Simulation summary

[PBE] trigonal Mg3Zn3S5Se in P3m1, Vac_S⁰ (site 3 of 5), 36-atom host supercell, chemical potentials taken from the elemental phases: energy of formation = 4.2 eV
[PBEsol] (100) monoclinic Ba2Ni5Ge4 surface in C2/m, 10.8 Å thin film: specific surface energy = 1.1 J/m^2